DFT results

## tetragonal Ta4Ru2NiPdSn4 [I-4]
HSE06 results
a-axis length: 6.112 Å
lattice parameter c: 12.21 Å
mass density: 11.39 g/cm^3
mean nearest-neighbor separation: 2.604 Å

## Zr10MnW [P-1]
PET-OMat-S (machine-learned potential) results
VRH shear modulus G: 27.15 GPa
VRH Young's modulus: 74.08 GPa
ν (Hill average): 0.364
longitudinal wave velocity of the polycrystalline aggregate: 4.137 km/s
transverse wave speed c_T in a polycrystalline solid: 1.911 km/s
Debye temperature from elastic wave velocities: 230.8 K